Simulation summary

## 0.25 ML O(hcp)/Ru(0001)-(2×2), surface Ru atom (bonded to 9 Ru, and to I of the adsorbate; 1.2 Å below the adsorbate-free surface's top heavy atom; one of 3 alike) beside intact adsorbed SiI4, adsorbate coverage of 0.99 per nm²
r2SCAN ΔSCF on r2SCAN+rVV10 geometries results
remark: its lab check passed, but had no case like this; at best metastable, as a reacted form is lower
Ru 3d5/2 BE (vs. EF, one-point calibration to experiment): 279.63 eV
Ru 3d5/2 BE shift from the substrate signal: -0.37 eV
ΔBE_initial(Ru 3d5/2) vs. substrate peak: -0.35 eV
relaxation contribution to the Ru 3d5/2 chemical shift with respect to the substrate peak: -0.02 eV